Simulation summary

- Cs₂LiYI₆ (Fm-3m), -1% strain applied along the [110] axis: TASK (remark: doubtful) electron effective mass 1.20 m_e
- W2N3I3 (Pm), on the lattice of U2N3I3: LDA+U (remark: doubtful: the gap is so narrow that the bands may be crossed or inverted) calculated band-gap energy 0.05 eV